At the PBEsol level, ordered Hf0.2Zr0.8Se2(0001) (R-3m) (15.0-Å-thick slab) shows an average DOS within approximately ±0.2 eV of the Fermi level of 0.296 states/eV per atom.

At the SevenNet-l3i5+D3(BJ) (machine-learned potential) level, ordered Hf0.5Zr0.5Cl4 (P2) shows a polycrystalline shear modulus in the Voigt-Reuss-Hill approximation of 7.34 GPa, an isotropic Young's modulus in the Voigt–Reuss–Hill (VRH) scheme of 18.31 GPa, an ω_max(Γ) of the simulation cell of 391.0 cm^-1 and a mixing energy relative to HfCl4 and ZrCl4 in the P2/c structure of 0.082 meV per atom.